[HSE06] Rb2PdI6 (rubidium hexaiodopalladate) [Fm-3m], (111)-oriented surface, slab thickness = 12.8 Å: calculated minimum direct band gap = 0.895 eV
[PBEsol] LiLa2TaO6 (11-20) surface [R-3], slab thickness = 5.7 Å: surface energy = 1.0 J/m^2
[r2SCAN] NaBaBO3 [C2/m], neutral Na vacancy (site 2 of 2), 48-atom cell: calculated widest gap in the density of states around E_F = 4.585 eV, calculated HOMO-LUMO energy gap ΔE_HL = 0.000 eV
[r2SCAN] BaIn2Ga (010) surface [Amm2], slab thickness = 10.1 Å: electron work function = 3.5 eV
[PBEsol] LaRhGe (110) surface [I4_1md], slab thickness = 7.6 Å: electron work function = 3.6 eV
[HISS] PbMn2Cl6 [P-31m]: calculated band gap = 4.8 eV
[r2SCAN+rVV10] Ta4MoVC6 [C2/m]: DOS near E_F (about ±0.4 eV) = 0.414 states/eV per atom
[SevenNet-l3i5+D3(BJ) (machine-learned potential)] Y2NBr3 [C2/m]: formation energy per atom = -2.1 eV/atom
[PBEsol] antifluorite magnesium germanide (110) surface [Fm-3m], slab thickness = 9.0 Å: surface energy = 0.8 J/m^2
[r2SCAN+D3(BJ)] Hf3ZrS4Se4 [P2/m], Sb_Se (next to 3 Hf), 1 out of 8: unit-cell parameter a = 6.432 angstrom, unit cell dimension b = 3.666 angstrom, cell parameter along the c axis = 12.32 angstrom, mean dopant–neighbour distance over the 3 closest atoms = 2.908 angstrom, relative variation of the volume per atom = 0.585 %
[r2SCAN] Nb2NiAl3 (10-10) surface [P6_3/mmc], slab thickness = 8.9 Å: surface energy = 2.2 J/m^2
[PBEsol] Ti2TaSb [P4_2/mmc], Hf_Ta, 1 out of 8: substitutional energy = -0.1 eV
[PBEsol] Ti3Nb [Amm2]: DOS near E_F (about ±0.2 eV) = 1.696 states/eV per atom, mean carrier speed at the Fermi energy = 2.545 10⁵ m/s
[PBEsol] InGaTe3 (100) surface [C2], slab thickness = 12.8 Å (remark: doubtful: the gap is so narrow that the bands may be crossed or inverted): calculated band gap = 0.0 eV
[r2SCAN] RbSbF3Br (010) surface [P-1], slab thickness = 13.6 Å: valence band maximum below the vacuum level = 6.1 eV
[r2SCAN] Y6Zn5Al (010) surface [Cmmm], slab thickness = 22.5 Å: electron work function = 3.6 eV